First-principles data

[r2SCAN+rVV10] SiMe2(NMe2)2 adsorbed on bare bixbyite In2O3(111), molecular adsorption, coverage 0.56 nm⁻²: net charge of the adsorbed species by Bader partitioning = 0.15 e, vacuum energy level shift on adsorption = -0.90 eV
[B3LYP-D4/C-PCM] first transition state in the aqueous cleavage of the Hf-O bond of HfF3-OSi(OH)3 (a cluster model of a silicate of Hf) by H2O2 (keeping its O-O bond), 3 further explicit waters, etchant at 1 mol/L, a path on which the metal first binds the new group; at this point: Hf-O forms: internuclear distance of the scissile Hf–O bond to the leaving group = 2.054 Å, imaginary frequency magnitude = 104 cm-1, r(Hf–O, forming) = 2.857 Å, angle between the forming bond and the leaving-group bond = 64 degrees
[RPBE + Boltzmann transport] α-ThSi2-type LaSi2 (I41/amd) (remark: the same calculation in r2SCAN missed its lab check): electron-phonon resistivity at 373 K along [100] = 32.8 μΩ·cm, phonon-limited electrical resistivity along c at 373 K = 32.3 μΩ·cm, ρ_ph,avg at 373 K (average over directions) = 32.7 μΩ·cm
[RPBE//rev-vdW-DF2] Nb3Si2 (#127): enthalpy of formation at 298 K (harmonic approximation) = -0.644 eV/atom
[ωB97M-V/SMD//B3LYP-D4] Ge–H bond rupture by H2O attack on the Ge model cluster Ge(GeH3)2F–H in liquid water, in neat water with 3 additional explicit waters, associative route (remark: this method missed its lab check; no saddle was found, so a constrained structure stands in for it): relative electronic energy of TS1 (Ge–O bond forming, separated reactants = 0) = -20.3 kJ/mol
[r²SCAN] amorphous InGaZnO4 with a low mass density of 4.75 g cm⁻³, Ga atom (bonded to 4 O; 2.94 Å from the defect) at interstitial H (charge -1; as a hydroxyl; nearest metals Zn at 2.5 Å, In at 2.8 Å, Ga at 2.9 Å, In at 2.9 Å and Ga at 3.5 Å) (remark: such values missed their lab check; a learned potential made the glass; it may ionize in a larger cell; metals trap two of the electrons, and in HSE06 such forms are almost never as stable as charge +1; includes a lasting rearrangement of the glass): gallium-71 quadrupolar coupling C_Q = -7.9 MHz, asymmetry parameter of the nuclear quadrupole interaction = 0.66
[GGA-PBEsol] diffusion of self-interstitial Al in the plane of the Σ3 (112)/[1-10] symmetric tilt GB in NiAl (CsCl prototype) (remark: not checked against measurements; the defect's lowest form includes an antisite, and might come apart): point-defect segregation energy from bulk NiAl (negative if exothermic) = -1.43 eV
[binary-encounter-Bethe (BEB) theory on Hartree-Fock orbitals with an ωB97M-V threshold] gaseous V(NH2)2, name: diamidovanadium (remark: not checked against measurements; Hartree-Fock's electronic state may differ from DFT's): total electron ionization cross section at 8 eV = 0.0613 Å², total electron ionization cross section at 10 eV = 0.267 Å², total electron ionization cross section at 12 eV = 0.905 Å², total electron ionization cross section at 15 eV = 2.00 Å², total electron ionization cross section at 20 eV = 3.97 Å², total electron ionization cross section at 30 eV = 6.58 Å²
[B3LYP-D4/C-PCM] Si–Si oxidation in Si(SiH3)(OH)F–SiH3 (Si cluster model) by CH3COOOH(aq), 3 additional explicit water molecules, 1 M etchant, stepwise oxidation (remark: this method missed its lab check): ΔG(lower → upper point) at T = 25 °C using the barrier-determining pair from ωB97M-V = 48.2 kJ/mol
[r2SCAN+rVV10] AlMe2Cl adsorbed on bare β-Si3N4(10-10), coverage 0.76 per nm², reacted: split into AlCH3 (on N), CH3 (on Si) and Cl (on Si), 1 Al-C and 1 Al-Cl bonds opened (remark: not checked against measurements): reactive adsorption energy (against half a free [AlMe2Cl]2 molecule) = -6.73 eV
[r2SCAN+rVV10] SiO2 (amorphous, Si-CH3 coverage 4.1 nm⁻²), C atom (in a molecule with no bond to the surface; bonded to 3 H and N; one of 8 alike) of intact adsorbed Zr(NMe2)4, adsorbed at an areal density of 0.69/nm² (remark: one small patch, and a learned potential made the glass): smallest bonded C–H distance = 1.09 Å, largest bonded C–H distance = 1.10 Å, C-N bond distance = 1.45 Å, height h above the top non-H atom of the adsorbate-free slab = 3.6 Å
[r²SCAN] La-doped m-Hf0.5Zr0.5O2 (P21/c), 12.5 cat% La, with 3.12% compensating O vacancies, lattice-matched to the polar phase's (001) plane under -2% biaxial strain, own minimum-energy orientation, cation disorder from a single Hf14Zr14La4O62 SQS (remark: not checked against measurements): mean static relative permittivity at constant strain = 20.0, zero-frequency out-of-plane permittivity, strain-clamped, with the long axis along the film normal and an in-plane twofold axis = 17.6, ε_∞ (mean) = 4.65, lowest eigenvalue of the clamped static dielectric tensor = 17.5, intermediate principal static dielectric constant at constant strain = 20.1, largest principal static dielectric constant at fixed strain = 22.3